Computed values

According to PBEsol, the band of the skeletal bend at N bonded to two C and Hf (mixed with the Hf-N stretch of N bonded to two C and Hf; rock of CH3 bonded to N; one mode per cell) at the reacting site after the step O-H* + HfCp(NMe2)3 → O-Hf(NMe2)3* + CpH on α-cristobalite SiO2(101) with 4.9 single silanols per nm² (1.6 nm² cell) (remark: not checked against measurements; the product may have lower forms; rough, from few k-points) has an integrated IR absorption intensity per cell, summed over both in-plane polarisations of 31 km/mol. At the binary-encounter-Bethe (BEB) theory on G0W0 levels//ωB97X-D3(BJ) level, gaseous Zn(SH)2 (name: bis(sulfanyl)zinc) (remark: not checked against measurements) shows an electron impact energy at maximum σ_ion of 66 eV. According to r²SCAN+rVV10, the reaction Si-H* + Cu(acac)2 → Si-Cu(acac)* + Hacac (ligand exchange on a hydrogen-ended surface) on H-terminated Si(100)-(2×1) with one H per dimer atom (1.18 nm² surface cell) (remark: not checked against measurements) has a binding energy before reaction (negative if bound) of -0.68 eV, a reaction energy from separated reactants to separated products of 0.45 eV, a reaction energy ΔE, separated reactants → separated products, at the most favorable site found of 0.32 eV, an energy of the adsorbed products relative to the separated reactants, before desorption of -0.30 eV and a product desorption energy of 0.76 eV. At the HSE06 ΔSCF on r²SCAN geometries level, a vacancy of Sb next to interstitial H in zinc-blende GaSb [F-43m] (charge 0, atom: Sb with 4 Ga at 2.61 to 2.69 Å, 4.4 Å from the defect) (remark: such values missed their lab check, which had only other elements; one k-point can split like atoms by about 0.3 eV) shows a Sb 3d core-level shift relative to the perfect crystal of 0.14 eV. At the G0W0@ωB97X-D3(BJ)//ωB97X-D3(BJ) level, gaseous ZnFCl (name: chlorofluorozinc) shows a vertical ionization energy from occupied level 1 (counted from the HOMO, degenerate levels as one) of 12.3 eV. According to LAK on r²SCAN geometries, a Ga atom (bonded to 4 O at 1.78 to 1.87 Å) in amorphous ternary oxide containing gallium and zinc in a mole ratio of 5 to 1 (quenched, defect-free, sample ID 5) (remark: such values missed their lab check; a learned potential made the glass; the sign means little, as η is near 1) has a gallium-71 quadrupolar coupling C_Q of -16.4 MHz. At the r2SCAN level, B_i in cubic BN [F-43m, No. 216] (charge +1, D2d symmetry, local vibrational mode: the highest of 2, mainly a stretch of B-B) shows a harmonic wavenumber of 1734 1/cm, a mode wavenumber in the harmonic approximation (defect B as B-10 rather than B-11) of 1775 1/cm and a harmonic wavenumber (¹⁰B in place of ¹¹B at a B 1.42 Å from the defect's B) of 1775 cm-1. According to r2SCAN, a Ga vacancy near the interface of SiO2 on the polar faces of Al0.25Ga0.75N (3.9 Å into the Al0.25Ga0.75N from interface 2, the N face, (000-1), of Al0.25Ga0.75N against SiO2, at a site bonded to 4 N) (remark: one site in one model; the defect moves or rebonds away from this site; a broken-symmetry spin state; the same calculation in HSE06 missed its lab check) has an effective Hubbard correlation energy U of the defect at charge +1 of -0.71 eV. According to r²SCAN+rVV10//rev-vdW-DF2, the transfer of one hydrogen atom from CoH(PF3)4* to the surface, leaving Co(PF3)4*, on CoSi(100) (Co/Si-terminated, 5.1 preadsorbed CH3/nm²) (surface cell area 1.56 nm²) (remark: the same calculation in rev-vdW-DF2 missed its lab check on clean surfaces' barriers; it may split as it lands; the barrier may be too high, as the path starts above the reactants' lowest state; the slab's lower magnetic state isn't used) has a reaction barrier measured from the adsorbed reactant of 1.01 eV. According to r2SCAN, an In atom (bonded to 5 O; 2.55 Å from the defect) at interstitial H (charge -1; as a hydroxyl; nearest metals Zn at 2.4 Å, In at 2.6 Å, Ga at 2.6 Å, Ga at 2.6 Å and Zn at 2.7 Å) in amorphous indium gallium zinc oxide with an atomic ratio of In:Ga:Zn = 1:3:6 (remark: not checked against measurements; a learned potential made the glass; metals trap two of the electrons, and in HSE06 such forms are almost never as stable as charge +1; without the cell's charged background, about 0.2 eV higher per unit of positive charge; with the core hole its sign may differ) has an initial-state In 1s core-level shift (CLS) from the mean In binding energy in the defect-free film of 0.12 eV and an initial-state In 1s core-level binding energy shift relative to the same atom in the defect-free structure of 0.10 eV. According to r²SCAN+rVV10 on rev-vdW-DF2 geometries, an ordered monolayer of the phosphonic acid C11H25O4P (R-PO(OH)2 → RPO3H* + ½ H2, R = 11-hydroxyundecyl) on bare Ag(111) (3.47 molecules per nm², 1 per cell) (remark: this kind of calculation missed its lab check; such changes were mostly too negative) has a ΔΦ of -0.05 eV. According to r2SCAN, an O atom (bonded to 1 In and 3 Zn; 3.42 Å from the defect) at an O vacancy holding one H (charge +1; as H on metal; the missing O was bonded to 3 Zn; nearest metals Zn at 1.7 Å, Zn at 1.8 Å, Zn at 2.7 Å, Zn at 2.9 Å and Zn at 3.2 Å) in amorphous ternary oxide containing indium and zinc in a mole ratio of 1 to 2 (remark: such values missed their lab check; a learned potential made the glass) has a ¹⁷O NMR quadrupolar coupling parameter C_Q of -1.49 MHz and an electric-field-gradient (EFG) asymmetry η of 0.76.